Simulation summary

methylated amorphous SiO2 with 2.8 Si-CH3/nm² and 1.4 OH/nm² (model of SiOCH), reaction [CH3O3S]* + Ru(tmm)(CO)3 → [CH3O3S]Ru(tmm)(CO)2* + CO (Ru(tmm)(CO)3 = tricarbonyl(trimethylenemethane)ruthenium) at a full inhibitor layer of methanesulfonic acid (bound by MeSO3H + OH* → CH3SO3* + H2O; 0.7 per nm²), in-plane cell area 1.45 nm², pressure of the gas 10 Pa by transition-state theory on r2SCAN+rVV10 (remark: not checked against measurements; an unconfirmed saddle; one patch of a glass that a learned potential made; the slab may have a lower form; with estimated vibrations) => log10 of the net rate per site in s⁻¹ at 150 °C, ignoring competing reactions -18.8, log10 of the net rate per site in s⁻¹ at 250 °C, ignoring competing reactions -15.3, log10 of the net rate per site in s⁻¹ at 350 °C, ignoring competing reactions -12.9
amorphous HfO2 surface with an OH density of 6.7 nm⁻², reaction O-H* + Hf(NMe2)4 → O-Hf(NMe2)3* + HNMe2 (Hf(NMe2)4 = tetrakis(dimethylamido)hafnium) at a full inhibitor layer of 1,2,4-triazole (bound by triazole + OH* → C2H2N3* + H2O; 4.2 per nm²), in-plane cell area 1.19 nm², pressure of the gas 10 Pa by transition-state theory on HSE06-D3(BJ)//r2SCAN+rVV10 (remark: not checked against measurements; a surface atom is drawn up, over an unknown barrier; one patch of a glass that a learned potential made; with estimated vibrations) => log10 of the net rate per site in s⁻¹ at 150 °C, ignoring competing reactions -7.6, log10 of the net rate per site in s⁻¹ at 250 °C, ignoring competing reactions -7.6, log10 of the net rate per site in s⁻¹ at 350 °C, ignoring competing reactions -7.5
Si(100)-(2×1):H with one H per dimer atom, reaction Si-H* + SiH2I2 → Si-I* + SiH3I, in-plane cell area 1.18 nm², pressure of the gas 10 Pa by transition-state theory on HSE06-D3(BJ)//r2SCAN+rVV10 (remark: r2SCAN+rVV10 missed its lab check on sticking probabilities) => log10 of the net rate per site in s⁻¹ at 150 °C, ignoring competing reactions -9.5, log10 of the net rate per site in s⁻¹ at 250 °C, ignoring competing reactions -7.7, log10 of the net rate per site in s⁻¹ at 350 °C, ignoring competing reactions -6.4, log10 of the net rate per site in s⁻¹ at 450 °C, ignoring competing reactions -5.5
amorphous Si3N4 with 4.3 NH2 and 4.3 NH per nm², reaction N-H* + Ru(EtCp)2 → N-Ru(EtCp)* + EtCpH (Ru(EtCp)2 = bis(ethylcyclopentadienyl)ruthenium) at a full inhibitor layer of dichlorodimethylsilane (bound by SiMe2Cl2 + H* → SiC2H6Cl* + HCl; 2.6 per nm²), less one molecule per cell,, 1.16 nm² cell, gas at 10 Pa by transition-state theory on r2SCAN+rVV10 (remark: not checked against measurements; its edge-sharing tetrahedra may be unusually reactive; one patch of a glass that a learned potential made; the slab has a lower form; with estimated vibrations) => log10 of the net rate per site in s⁻¹ at 150 °C, ignoring competing reactions -23.4, log10 of the net rate per site in s⁻¹ at 250 °C, ignoring competing reactions -19.2, log10 of the net rate per site in s⁻¹ at 350 °C, ignoring competing reactions -16.3
Ru(0001) (clean surface), reaction Hf(OtBu)4 → C16H35HfO4* + H* (by C-H scission; Hf(OtBu)4 = tetrakis(tert-butoxo)hafnium) at a full inhibitor layer of butanethiol (bound by BuSH → C4H9S* + ½ H2; 5.7 per nm²), in-plane cell area 1.57 nm², pressure of the gas 10 Pa by transition-state theory on r2SCAN+rVV10 (remark: not checked against measurements; from a constrained structure, not a true saddle; the final products' energy is unknown; the inhibitors move aside, over an unknown barrier; with estimated vibrations) => log10 of the net rate per site in s⁻¹ at 150 °C, ignoring competing reactions -50.0, log10 of the net rate per site in s⁻¹ at 250 °C, ignoring competing reactions -41.6, log10 of the net rate per site in s⁻¹ at 350 °C, ignoring competing reactions -35.8
Cu(111) (clean surface), reaction C2H5* + H2O → C2H6 + OH* at a full inhibitor layer of iodoethane (bound by EtI → C2H5* + I*; 2.7 per nm²), in-plane cell area 1.48 nm², pressure of the gas 10 Pa by transition-state theory on rev-vdW-DF2//r2SCAN+rVV10 (remark: r2SCAN+rVV10 missed its lab check on layers' densities and losses) => log10 of the net rate per site in s⁻¹ at 150 °C, ignoring competing reactions -4.3, log10 of the net rate per site in s⁻¹ at 250 °C, ignoring competing reactions -3.2, log10 of the net rate per site in s⁻¹ at 350 °C, ignoring competing reactions -2.5, log10 of the net rate per site in s⁻¹ at 450 °C, ignoring competing reactions -2.0
amorphous Al2O3 surface with an OH density of 7.2 nm⁻², reaction MoCl5 → MoCl4* + Cl* at a full inhibitor layer of 1-octanethiol (bound by OctSH + OH* → C8H17S* + H2O; 4.5 per nm²), less one molecule per cell,, in-plane cell area 1.11 nm², pressure of the gas 10 Pa by transition-state theory on r2SCAN+rVV10 (remark: not checked against measurements; a product has no bond to the surface, and might desorb; a surface atom is drawn up, over an unknown barrier; from a constrained structure, not a true saddle; one patch of a glass that a learned potential made; the product can fall back, so it assumes a further step that takes 1 s; the slab has a lower form; with estimated vibrations) => log10 of the net rate per site in s⁻¹ at 250 °C, ignoring competing reactions -9.0, log10 of the net rate per site in s⁻¹ at 400 °C, ignoring competing reactions -10.1, log10 of the net rate per site in s⁻¹ at 550 °C, ignoring competing reactions -10.7
W(110) (clean surface), reaction Mo(NMe2)4 → Mo(NMe2)3* + NMe2* (Mo(NMe2)4 = tetrakis(dimethylamido)molybdenum) at a full inhibitor layer of (dimethylamino)trimethylsilane (bound by SiMe3(NMe2) → SiC5H14N* + ½ H2; 2.0 per nm²), in-plane cell area 1.48 nm², pressure of the gas 10 Pa by transition-state theory on rev-vdW-DF2//r2SCAN+rVV10 (remark: not checked against measurements; a product has no bond to the surface, and might desorb; the inhibitors move aside, over an unknown barrier; the product can fall back, so it assumes a further step that takes 1 s; with estimated vibrations) => log10 of the net rate per site in s⁻¹ at 150 °C, ignoring competing reactions -29.7, log10 of the net rate per site in s⁻¹ at 250 °C, ignoring competing reactions -25.7, log10 of the net rate per site in s⁻¹ at 350 °C, ignoring competing reactions -24.3